{"compound": "a-InGaZnO (In:Ga:Zn = 3:2:1)", "system": "In atom (with a share of the trapped electrons; neighbours O at 2.11, 2.17, 2.20 and 2.31 Å; nearest metal Ga at 2.64 Å; 1.86 Å from the defect) at an O vacancy with one H 2.9 Å away (charge -1; as H on metal; the missing O was bonded to 1 In, 1 Ga and 2 Zn; the metals nearest to the vacant site are Ga at 1.7 Å, In at 1.9 Å, Zn at 2.2 Å, Zn at 2.3 Å and In at 3.6 Å)", "method": "LAK on r2SCAN geometries", "remark": "such values missed their lab check, which had only other elements; a learned potential made the glass; it may ionize in a larger cell; metals trap two of the electrons, and in HSE06 such forms are almost never as stable as charge +1", "¹¹⁵In quadrupolar coupling constant C_Q [MHz]": -219, "electric-field-gradient (EFG) asymmetry η": 0.68}
{"compound": "wurtzite ZnS doped with 41.7% Ca on the cation sites", "system": "fully relaxed Zn28Ca20S48 supercell, one special quasi-random structure", "method": "HSE", "remark": "not checked against measurements", "static dielectric constant in the c-plane, strain-clamped": 8.95, "static relative permittivity εr along c at constant strain": 11.21, "in-plane optical dielectric constant (perpendicular to c)": 4.38, "high-frequency dielectric constant parallel to the c axis": 4.52}
{"compound": "HfZrO4 (hafnium zirconium oxide)", "space_group": "Pc", "system": "magnesium–titanium defect pair (Mg_Hf–Ti_Hf), polar orthorhombic phase, Hf and Zr in alternate (001) planes, charge -1, spin 1/2, about C1 symmetry, nucleus: Ti with 7 O at 1.78 to 2.57 Å, part of the defect, 3.8 Å from the atom with the most spin", "method": "PBEsol on HSE06 geometries", "remark": "transition-metal guests' couplings missed their lab check; this charge is never the stable one", "isotropic part of the ⁴⁷Ti hyperfine tensor [MHz]": 0.57, "⁴⁷Ti anisotropic hyperfine coupling b (A∥ = a + 2b) [MHz]": -0.02}
{"compound": "non-crystalline In-Ga oxide of metal composition In:Ga = 1:1", "system": "Ga atom (bonded to 4 O; 3.84 Å from the defect) at interstitial H (charge +1; as a hydroxyl; nearest metals In at 2.5 Å, Ga at 2.7 Å, In at 2.7 Å, In at 2.8 Å and Ga at 2.9 Å)", "method": "LAK on r2SCAN geometries", "remark": "such values missed their lab check; a learned potential made the glass", "⁷¹Ga quadrupole coupling constant (C_Q) [MHz]": -16.7}
{"compound": "Ga on As's site near the interface of pseudomorphic In0.5Ga0.5As on InP(001)", "system": "9.6 Å into the In0.5Ga0.5As from interface 2, at a site bonded to 2 Ga + 2 In", "method": "HSE", "remark": "one site in one model; this method missed its lab check", "effective correlation energy U_eff at charge state -1 [eV]": 0.30}
{"compound": "a-InGaZnO (In:Ga:Zn = 2:1:2)", "system": "In atom (bonded to 4 O; 3.74 Å from the defect) at an O vacancy with one H 2.2 Å away (charge -1; as H on metal; the missing O was bonded to 1 In and 3 Zn; the metals nearest to the vacant site are Zn at 1.5 Å, In at 1.9 Å, Zn at 2.4 Å, Zn at 2.5 Å and Zn at 3.7 Å)", "method": "LAK on r2SCAN geometries", "remark": "such values missed their lab check, which had only other elements; a learned potential made the glass; metals trap two of the electrons, and in HSE06 such forms are almost never as stable as charge +1", "¹¹⁵In quadrupolar coupling constant C_Q [MHz]": 262}
{"compound": "hydrolytic cleavage of the Si-C linkage of SiF3-C2H5 by H3O⁺(aq) (cluster model, low-k film as deposited or plasma-treated)", "system": "plus 3 explicit H2O, etchant conc. 1 M, proceeding associatively", "method": "DLPNO-CCSD(T)/CBS//B3LYP-D4 plus ωB97M-V/SMD solvation", "remark": "this method missed its lab check; in ωB97M-V/SMD it lies below a neighboring minimum, so is no barrier from that side; probably too high, as the hydronium must stay beside the bond", "Gibbs free energy of the first transition state (Si-O bond formation) relative to the separated reactants at 25 °C [kJ mol⁻¹]": 74.0}
{"compound": "gas-phase abstraction dicarbonyl(ethylcyclopentadienyl)rhodium + NH2 → Rh(cyclo[C(CH2CH2)CHCHCHCH])(CO)2 + NH3", "method": "transition-state theory with Eckart tunneling on PBE0-D3(BJ)//ωB97X-D3(BJ)", "remark": "not checked against measurements", "log10(k∞/cm³ molecule⁻¹ s⁻¹) at 100 °C": -15.5, "log10(k∞/cm³ molecule⁻¹ s⁻¹) at 200 °C": -15.2, "log10(k∞/cm³ molecule⁻¹ s⁻¹) at 300 °C": -14.9, "log10(k∞/cm³ molecule⁻¹ s⁻¹) at 400 °C": -14.7}